Computed values

According to PBE0-D3(BJ)//ωB97X-D3(BJ), the reactant complex of the gas-phase ligand exchange Al(CH3CH(CH3)O)(CH3)2 + SiCl(CH3)3 → Al(CH3)2Cl + Si(CH3)3(OCH(CH3)2) (singlet) (remark: not checked against measurements) has a relative enthalpy at 298 K (vs. separated reactants) of -41.3 kJ/mol.

According to PBE0-D3(BJ)//ωB97X-D3(BJ), the product complex of the gas-phase ligand exchange IrCl(CO)3 + Al(C2H5)3 → Ir(C2H5)(CO)3 + Al(C2H5)2Cl (singlet) (remark: not checked against measurements) has a relative enthalpy at 298 K (vs. separated reactants) of -140.2 kJ/mol.

According to ωB97M-V//ωB97X-D3(BJ), the reactant adduct in the vapor-phase protolysis step PtF6 + N2H4 → Pt(NH2NH)F5 + HF (triplet) (remark: not checked against measurements; strong spin-orbit coupling is left out) has a relative enthalpy at 298 K (vs. separated reactants) of -352.7 kJ/mol.

At the r2SCAN-D4//ωB97X-D3(BJ) level, the reactant complex of the gas-phase ligand exchange TiH2Cl2 + BH3 → TiH3Cl + BH2Cl (singlet) (remark: not checked against measurements) shows a relative enthalpy at 298 K (vs. separated reactants) of -238.3 kJ/mol.

At the PW6B95-D3(BJ)//ωB97X-D3(BJ) level, the product complex of the gas-phase silylation Sc(acac)3 + SiH4 → Sc(SiH3)(acac)2 + Hacac (singlet; Hacac: acetylacetone (enol), acac: acetylacetonate) (remark: not checked against measurements) shows a relative enthalpy at 298 K (vs. separated reactants) of 169.9 kJ/mol.

At the PW6B95-D3(BJ)//ωB97X-D3(BJ) level, the entrance-channel complex of the gas-phase WHF5 + AlH3 → WH2F4 + AlH2F exchange reaction (singlet) (remark: not checked against measurements) shows a relative enthalpy at 298 K (vs. separated reactants) of -105.7 kJ/mol.

At the r2SCAN-D4//ωB97X-D3(BJ) level, the TaI4···GeH3I product complex formed by gas-phase abstraction from TaI5 by GeH3 (doublet) (remark: not checked against measurements; strong spin-orbit coupling is left out) shows a relative enthalpy at 298 K (vs. separated reactants) of -99.4 kJ/mol.

According to ωB97M-V//ωB97X-D3(BJ), the reactant adduct in the vapor-phase protolysis step Ti(CH3O)2Br2 + CH3OH → Ti(CH3O)3Br + HBr (singlet) (remark: not checked against measurements) has a relative enthalpy at 298 K (vs. separated reactants) of -55.3 kJ/mol.